Simulation summary

With r2SCAN meta-GGA, we obtain for HZO (HfZrO₄) [#119] a volume of 14.2 Å³ per atom.